Compound, Space group, System, Method, Remark, Surface formation energy [J/m²]
Zn2Sn2AsP3 (210), "C2, #5", -, r2SCAN, -, 0.82
ilmenite-type nickel titanium trioxide (0001), -, -, r2SCAN, -, 1.13
Co-Ir compound Co5Ir4, "I4/mmm, #139", (211) surface plane, r2SCAN, -, 2.44
Ti2SnO6 (titanium tin oxide), "P-31m, #162", (0001) surface plane, r²SCAN+U+rVV10, -, 1.52
La4Sb3 (lanthanum antimonide), "I-43d, #220", (111) surface plane, r2SCAN, -, 0.92
Cs12RhIr3F28 (cesium rhodium iridium fluoride), "Immm, #71", (010) surface plane, r2SCAN, -, 0.20
Ac3InSe6 (actinium indium selenide), "Cmc2_1, #36", (021) surface plane, r²SCAN+rVV10, -, 0.63
Al2TeSe2 (201), "Cc, #9", -, r2SCAN, -, 0.32
Y-Ni-Tl compound Y12Ni6Tl, "Im-3, #204", (411) surface plane, r2SCAN, -, 1.26
BaTl8, I4/mmm, (22-1) surface, r²SCAN+rVV10, -, 0.55
Cs-Tl-Bi compound Cs3TlBi2, "Ibam, #72", (141) surface plane, r²SCAN+rVV10, -, 0.24
Pd6S (palladium sulfide), "P-31c, #163", (11-22) surface plane, RPBE, -, 0.80
Ag3AsSe4 (101), "Pmn2_1, #31", -, r²SCAN+rVV10, -, 0.39
Na-Li-Au compound NaLi6Au5, "Immm, #71", (103) surface plane, r2SCAN, -, 0.64
orthorhombic perovskite scandium orthoaluminate (120), -, -, r2SCAN, -, 1.86
LaNiCuSi2 (lanthanum nickel copper silicide), "I-4m2, #119", "(102) surface plane, ISPIN = 1", r2SCAN, -, 1.39
tetragonal zircon bismuth vanadium tetraoxide (301), "I4_1/amd, #141", -, r2SCAN, -, 0.45
Fe-Co-Ga compound Fe2Co3Ga, "P-3m1, #164", (0001) surface plane, r2SCAN, -, 2.52
α-salt of tartar (11-22), -, -, r2SCAN, perhaps lowered by a distortion, 0.30
Cu2SeCl (213), "I-42d, #122", -, r²SCAN+rVV10, -, 0.41
mercury gallium telluride (HgGa2Te4), "I-42m, #121", (001) surface plane, r²SCAN+rVV10, may be polar, 0.54
V-Re-Os compound V2ReOs, "Fm-3m, #225", (110) surface plane, r2SCAN, -, 3.18
Sc-Ag-Al compound Sc3Ag4Al4, "Immm, #71", (011) surface plane, r2SCAN, -, 1.28
Rh3Cu2Sb (rhodium copper antimonide), "P-62m, #189", (21-30) surface plane, r²SCAN+rVV10, -, 2.09